Calculated properties

Formula  Space group  Case  Method  Remark  Result
Ir4NiPd3Si4  I-42m  -  HSE06  -  density of states within about 0.4 eV of the Fermi level 0.443 states/eV per atom
PtNiGeSi  Pmn2_1  -  OFR2  -  formation energy -0.5 eV per atom
Sc2Ru4BCSi2  Amm2  -  AM05  -  density of states within about 0.2 eV of the Fermi level 0.362 states/eV per atom
TiCo2Ga  Fm-3m  -  WC  -  density of states within about 0.2 eV of the Fermi level 0.470 states/eV per atom; mean Fermi velocity 2.794 10⁵ m/s; spin polarisation near the Fermi level 69.59 %; largest spin moment on one atom 0.571 μB
MgHf2Ir  Fm-3m  -  PET-OMAD-S (machine-learned potential)  -  longitudinal speed of sound in a polycrystal 3.759 km/s; transverse speed of sound in a polycrystal 1.519 km/s; elastic Debye temperature 194.9 K
AcHgO6I  P312  -  r²SCAN+D3(BJ)  -  volume 16 Å³ per atom
Sr2SeH2  I4/mmm  [110]–[001] shear strain: +4.5%  PBEsol  -  energy relative to the unstrained cell 2.291 meV/atom; shear stress 0.852 GPa
Li2GeSe3  Imm2  +2% (001) biaxial strain  r2SCAN  -  lowest optical phonon at the zone centre (negative if imaginary) 55.22 cm⁻¹
BaYAgSe3  Cmcm  -  HISS+SOC  -  theoretical band gap 2.3 eV
V4GeSiN2  P-6m2  -  r2SCAN  -  volume 11 Å³ per atom
AuAlO2  Pna21  -  AM05  doubtful: it relaxed to a cell whose proportions differ from the given one's by over 8%  electron effective mass 0.82 electron masses
YPd2As2  P-3m1  -  PBEsol  -  lowest optical phonon at the zone centre (negative if imaginary) 90.42 cm⁻¹; resistivity from phonons at 300 K (in the basal plane) 25.84 μΩ cm; resistivity from phonons at 300 K (along c) 26.72 μΩ cm; electron-phonon coupling constant λ 0.445; electrons' mean free path at 300 K 5.995 nm
Ag2CdSiS2Te2  Fmm2  -  PET-OMAD-S (machine-learned potential)  -  formation energy -0.2 eV per atom
ordered Mg0.2Hg0.8O  I4/m  -  PBEsol  without LO-TO splitting  highest zone-center phonon 381 cm⁻¹
LaZr2Zn  P4/mmm  -  r²SCAN+D3(BJ)-ATM  -  formation energy 0.0 eV per atom
MgFeNi2C  P4/mmm  -1% uniaxial strain along [100]  MACE-MPA-0 (machine-learned potential)  without LO-TO splitting  highest zone-center phonon 534 cm⁻¹